Computed values

DFT-PBEsol gives monoclinic Ga<sub>2</sub>O<sub>3</sub> (under uniaxial strain of +4.5% in the [100] direction, other dimensions fixed) an average nearest-neighbor distance of 1.884 Å, a shortest Ga nearest-neighbour distance of 1.855 Å and a distance from Ga to its farthest first-shell neighbor of 2.099 Å.
DFT-r2SCAN predicts that Hg2SbI (P-6m2) (at 0.5 GPa) has a cell volume per atom of 30.3 Å^3/atom.
DFT-PBEsol gives anatase (TiO<sub>2</sub>) a K<sub>0</sub> of 192 GPa. When it is measured, the bulk modulus is 179 GPa (anatase, isothermal, high-pressure compression).
rev-vdW-DF2 predicts that a 2D form of NbSe<sub>2</sub> has a density of states within about 0.2 eV of the Fermi energy of 0.709 states/eV per atom.
DFT (LDA) gives Ru2Co (C2/c) a density of states within about 0.2 eV of the Fermi energy of 1.039 states/eV per atom.
DFT-r2SCAN predicts that ZnS (P6<sub>3</sub>mc) (initial space group P63mc, form 1) has a calculated band-gap energy of 2.72 eV. When ZnS (phase not stated) is measured, the band gap is 3.8 eV (n-type).
DFT-PBEsol predicts that 10H-SiC (P3m1) (+1% axial strain in the [0001] direction) has a conduction-band effective mass of 0.48 mₑ. When unstrained SiC (α, wurtzite, P63mc) is measured, the electron mass is 0.6 m_e.
DFT-PBE gives Sm<sub>2</sub>NiSe<sub>4</sub> (Fd-3m) a cell volume per atom of 27.5 Å^3/atom.
PBE+D3(BJ) gives Sn2S2SeTe (P3m1) a cell volume per atom of 25.0 Å^3/atom.
DFT-r2SCAN gives Al5P3As2 (I-4m2) (-2.25% biaxial strain in the (110) plane, other dimensions held) a frequency of the lowest Γ-point optical mode (negative values denote imaginary frequencies) of 85.85 1/cm, an ε<sub>∞</sub> (isotropic average) of 7.596 and a directionally averaged long-wavelength refractive index of 2.756.
PET-OMat-S+D3(BJ) (machine-learned potential) gives In<sub>8</sub>Te<sub>3</sub>Se<sub>3</sub>S<sub>2</sub> (P3m1) (+1.2% axial strain in the [1-100] direction) a cell volume per atom of 31.0 Å^3/atom.
r2SCAN+D4 gives In<sub>2</sub>NSb (P3m1) a density of states within about 0.2 eV of the Fermi energy of 0.331 states/eV per atom and an average Fermi velocity of 5.104 10⁵ m/s.